Calculated properties

Formula	Functional	Remark	Result
ZnGeN2(100)/B6As(01-12)	r²SCAN+rVV10	-	ideal work of separation (W_sep) 3.69 J m-2; shortest nearest-neighbour distance across the interface 1.55 Å; interface dipole -0.28 eV
Rh(100)/TmN(100)	r²SCAN+rVV10	this method failed a lab check: work of separation	ideal work of separation (W_sep) 2.36 J m-2
R-3m Ba2PCl(0001) on P2/c InTaO4(010)	r²SCAN+rVV10	-	ideal work of separation (W_sep) 0.58 J m-2; shortest nearest-neighbour distance across the interface 2.47 Å; interface dipole -0.12 eV
YbSi2(11-21)/Nb3Si2(110)	r²SCAN+rVV10	-	ideal work of separation (W_sep) 3.31 J m-2; shortest nearest-neighbour distance across the interface 2.49 Å; V_CPD 0.20 eV